Calculated properties

| formula | system | method | remark | energetically favored charge state with E$_{F}$ at the VBM of germanium [e] | q at E$_{F}$ = E$_{CBM}$ of Ge [e] |
|---|---|---|---|---|---|
| H_i in the interfacial region of Al$_{2}$O$_{3}$ on Ge(001) | 0.3 Å into the Ge from interface 2, the lower (001) face of Ge against Al2O3, bonded to 1 O at charge +1, bonded to 1 O at charge -1 | HISS | one site in one model; shallow levels aren't counted; the H stays a proton, with its electrons on the stack's own atoms; its depth differs with its charge | 1 | -1 |